Computed values

Ni(CO)3 adsorbed on the Si-terminated NiSi2(111) surface
functional: rev-vdW-DF2
q_ads (Bader): -0.05 e
Δφ on adsorption at 1.15 nm² per adsorbate: -0.12 eV
highest-frequency harmonic mode of the adsorbate: 2054 cm-1

CH3C(CH)NC on Ni/Si-terminated NiSi(111)
functional: rev-vdW-DF2
remark: the surface itself rearranges
q_ads (Bader): -2.76 e
Δφ on adsorption at 1.16 nm² per adsorbate: -0.58 eV
highest-frequency harmonic mode of the adsorbate: 3049 cm-1

CH2N adsorbed on Al/Rh-terminated RhAl(110)
functional: rev-vdW-DF2
q_ads (Bader): -0.88 e
Δφ on adsorption at 1.01 nm² per adsorbate: -0.33 eV
highest-frequency harmonic mode of the adsorbate: 3052 cm-1

Ru(10-11) with adsorbed CHC(O)O
functional: rev-vdW-DF2
q_ads (Bader): -0.95 e
Δφ on adsorption at 0.93 nm² per adsorbate: 0.72 eV
highest-frequency harmonic mode of the adsorbate: 2975 cm-1

acetic acid adsorbed on TiN(111), with a full layer of O in the places of the next N, and H on one O in three, adsorbed as the whole molecule, 1.08 per square nanometre
functional: r2SCAN+rVV10
remark: an idealized termination
adsorbate net charge from Bader analysis: -0.01 e
adsorption-induced work function change: 0.00 eV

O2 adsorbed on a β-Si3N4(0001) surface terminated with 6.0 OH nm⁻² and 6.0 NH nm⁻², adsorbed as the whole molecule, 0.67 per square nanometre
functional: r2SCAN+rVV10
remark: the surface is metastable, as it has a lower form
adsorbate net charge from Bader analysis: -0.01 e
vacuum energy level shift on adsorption: -0.04 eV
modulus of the adsorbate's Hirshfeld-projected spin magnetic moment: 1.98 Bohr magnetons

Hf[N(CH3)2]2 adsorbate on HfN(100) with mixed Hf/N termination
functional: rev-vdW-DF2
remark: the program warned about an electronic state
q_ads (Bader): -0.35 e
Δφ on adsorption at 1.03 nm² per adsorbate: -0.24 eV
highest-frequency harmonic mode of the adsorbate: 2992 cm-1

N,N'-dimethylacetamidine adsorbed on hydroxylated α-Al2O3(0001), with 15.3 bridging OH per nm², adsorbed as the whole molecule, 0.73 per square nanometre
functional: r2SCAN+rVV10
adsorbate net charge from Bader analysis: 0.03 e
vacuum energy level shift on adsorption: -0.41 eV

atomic O adsorbed on amorphous HfO2 with 6.7 F per nm², 0.84 adsorbates per nm²
functional: r2SCAN+rVV10
remark: one small patch, and a learned potential made the glass; the surface is metastable, as it has a lower form; a bond of the surface opens
adsorbate net charge from Bader analysis: -0.68 e
vacuum energy level shift on adsorption: 0.21 eV
modulus of the adsorbate's Hirshfeld-projected spin magnetic moment: 0.00 Bohr magnetons

CF3C(O)CC(O)CF(O)O adsorbed on Cu(111)
functional: rev-vdW-DF2
q_ads (Bader): -2.16 e
Δφ on adsorption at 1.41 nm² per adsorbate: 1.01 eV
highest-frequency harmonic mode of the adsorbate: 1681 cm-1

Mo(CH2CHCH2)(CH2CHCH) adsorbed on Mo(110)
functional: rev-vdW-DF2
remark: some starts fell apart, so it may be short-lived
q_ads (Bader): -1.59 e
Δφ on adsorption at 1.12 nm² per adsorbate: -0.86 eV
highest-frequency harmonic mode of the adsorbate: 3055 cm-1

Al(EtCp)(CH3) adsorbed on Al/Ir-terminated IrAl(110)
functional: rev-vdW-DF2
q_ads (Bader): 0.31 e
Δφ on adsorption at 1.02 nm² per adsorbate: -0.98 eV
highest-frequency harmonic mode of the adsorbate: 3058 cm-1